{"compound": "HZO", "space_group": "No. 7", "system": "Y_Hf–Sr_Hf pair, polar orthorhombic phase, Hf and Zr in alternate (001) planes, charge 0, spin 1/2, about C1 symmetry, nucleus: Sr with 8 O at 2.34 to 2.86 Å, part of the defect, 2.45 Å from the atom with the most spin", "method": "r2SCAN on HSE06 geometries", "remark": "a lower, rearranged state exists; the isotropic part lacks core polarization", "⁸⁷Sr Fermi contact constant a [MHz]": 0.90, "axial part (A∥ − A_iso)/2 of the ⁸⁷Sr hyperfine interaction [MHz]": -0.63}
{"compound": "tetragonal SrTiO3", "space_group": "I4/mcm", "system": "Ru on Ti's site, charge 0, spin 1, about C1 symmetry, nucleus: Sr with 12 O at 2.65 to 2.87 Å, 3.39 Å from the atom with the most spin", "method": "DD-PBE0 on HSE06 geometries", "remark": "some of the distortion may be the host's own; the isotropic part lacks core polarization", "⁸⁷Sr Fermi contact constant a [MHz]": -0.44, "axial part (A∥ − A_iso)/2 of the ⁸⁷Sr hyperfine interaction [MHz]": -0.12}
{"compound": "monoclinic zirconium oxide", "system": "V_O–Sr_Zr pair, charge +1, spin 1/2, on the O site with 3 Zr at a mean 2.09 Å, about C1 symmetry, nucleus: Sr with 7 O at 2.29 to 3.01 Å, part of the defect, 4.24 Å from the atom with the most spin", "method": "PBEsol on HSE06 geometries", "remark": "this charge is never the stable one; the isotropic part lacks core polarization", "⁸⁷Sr Fermi contact constant a [MHz]": -2.12, "axial part (A∥ − A_iso)/2 of the ⁸⁷Sr hyperfine interaction [MHz]": -2.31}